Te4As3PI4 (P3m1)
functional: rVV10
m$_{e}$*: 1.16 m_e

hexagonal BaPd$_{2}$Cu$_{3}$ (P6/mmm), on the lattice of BaNi2Cu3
functional: r2SCAN+SOC
calculated bandgap energy: 0.00 eV

Si2SnGe (Cc)
functional: GFN1-xTB (tight binding)
lowest q = 0 optical phonon frequency ν$_{opt}$ (minus sign if imaginary): 43.17 cm-1

trigonal Mo$_{2}$STe$_{3}$ (P$\bar{3}$m1), -1% biaxial strain in the (0001) plane
functional: BEEF-vdW
remark: doubtful: the gap is so narrow that the bands may be crossed or inverted
calculated lowest direct bandgap: 1.037 eV